Compound  Symmetry  System  Functional  Result
Ga₈ScTaTi₄  C2/m  -3% [001] uniaxial strain  PET-MAD-S 1.6 (machine-learned potential)  energy relative to the unstrained cell 7.119 meV/atom; uniaxial stress, positive in tension -4.701 GPa
Ga2Al3P2As3  Imm2  -3% biaxial strain in the (100) plane  GFN1-xTB (tight binding)  energy relative to the unstrained cell 16.42 meV/atom; mean in-plane stress, positive in tension -4.002 GPa
2H-CuGaO₂  -  (112̄0) in-plane biaxial strain of -1%  PET-OMAD-S (machine-learned potential)  energy relative to the unstrained cell 2.654 meV/atom; mean in-plane stress, positive in tension -3.952 GPa
Ge₃Ta₅  I4/mcm  (001) in-plane biaxial strain of +2.4%  PET-MAD-S 1.6 (machine-learned potential)  energy relative to the unstrained cell 20.70 meV/atom; mean in-plane stress, positive in tension 8.368 GPa
ordered Sr₀.₅Ca₀.₅CuSb  P3̄m1  -1% [0001] uniaxial strain  PBE  energy relative to the unstrained cell 0.438 meV/atom; uniaxial stress, positive in tension -0.530 GPa
ordered LiTa₀.₅Nb₀.₅O₃  R3̄  applied [112̄0]–[11̄00] shear of +4.5%  PBE  energy relative to the unstrained cell 7.349 meV/atom; shear stress 4.804 GPa
In3PAs2  Pmm2  -2% biaxial strain in the (001) plane  r²SCAN  energy relative to the unstrained cell 6.006 meV/atom; mean in-plane stress, positive in tension -1.784 GPa
BiO₃Ru  R3c  +1.2% [0001] uniaxial strain  MACE-MPA-0 (machine-learned potential)  energy relative to the unstrained cell 0.396 meV/atom; uniaxial stress, positive in tension 0.825 GPa